First-principles data

At the HSE06 level, a (010)-oriented C10H13O11Pr surface (P-1) (2 H (out of H3O) termination above HO (out of H3O) and CH3, from the bulk band edges) (remark: 4f levels left out) shows a valence band maximum below the vacuum level of 6.6 eV.
At the r2SCAN+U level, the (110) surface of Ga2AlVO6 (C2/c) (ending in O over V, from the bulk band edges) shows a valence band maximum below the vacuum level of 5.8 eV.
At the r2SCAN+rVV10 level, a (110)-oriented BeCd3Te4 surface (I-42m) (CdBeTe2 termination above Te, from the bulk band edges) shows a valence band maximum below the vacuum level of 5.5 eV.
According to HSE06, the (0001) surface plane of tin diselenide (SnSe2) (R-3m) (Se termination above Sn, from the bulk band edges) has a valence band maximum below the vacuum level of 6.5 eV.
At the r²SCAN level, the (100) surface of Na4Be2SnSi6O18·2H2O (C2/c) (ending in half a plane of Be over 2 O, from the bulk band edges) shows a valence band maximum below the vacuum level of 7.2 eV.
According to r2SCAN+U, the (11-22) surface of SrCoRuO6 (P312) (ending in half a plane of O over O, half a plane of O and SrCoRu, from the bulk band edges) has a valence band maximum below the vacuum level of 6.3 eV.
At the r2SCAN+U level, a (01-11)-oriented MoCr2Sr3O9 surface (P-3m1) (Sr3O3 termination above Cr2MoO6, from the bulk band edges) shows a valence band maximum below the vacuum level of 3.2 eV.
At the r²SCAN level, a (001)-oriented Tm2SrO4 surface (Pnma) (O termination above O and Sr, from the bulk band edges) (remark: 4f levels left out) shows a valence band maximum below the vacuum level of 5.6 eV.
According to r²SCAN, a (10-1)-oriented monoclinic strontium metaniobate surface (O (out of Nb2O) termination above O, O, O, 2 Nb (out of Nb2O) and O, from the bulk band edges) has a valence band maximum below the vacuum level of 8.0 eV.
At the HSE06 level, a (10-10)-oriented Ru2CaBa3O9 surface (P63/mmc) (2 Ba (out of Ba2Ru2) termination above 2 O, 2 O, 2 Ru (out of Ba2Ru2) and 4 O, from the bulk band edges) shows a valence band maximum below the vacuum level of 4.5 eV.
At the r²SCAN level, the (010) surface plane of barium pyrovanadate (Ba2V2O7) (C2/m) (Ba termination above 2 O, from the bulk band edges) shows a valence band maximum below the vacuum level of 5.1 eV.
According to HSE06, a (100)-oriented WYN3 surface (Ama2) (WYN3 termination above WYN3, from the bulk band edges) has a valence band maximum below the vacuum level of 5.2 eV.
At the r²SCAN level, a (-112)-oriented Sn4TiO10 surface (P-1) (5 O termination above Ti2Sn8O10, from the bulk band edges) shows a valence band maximum below the vacuum level of 8.1 eV.
At the r2SCAN+U level, the (10-11) surface of BaSrMn2O6 (P63/mmc) (ending in O (out of BaO3) over Sr, from the bulk band edges) shows a valence band maximum below the vacuum level of 5.4 eV.
At the r²SCAN level, a (100)-oriented BeHgS2 surface (Pna21) (S termination above Hg, from the bulk band edges) shows a valence band maximum below the vacuum level of 6.2 eV.
According to HSE06, a (110)-oriented CsCl-type barium selenide surface (BaSe termination above BaSe, from the bulk band edges) has a valence band maximum below the vacuum level of 4.3 eV. When BaSe (cubic, Fm-3m) is measured, the ionisation energy is 4.7 eV (298 K, photoelectric threshold).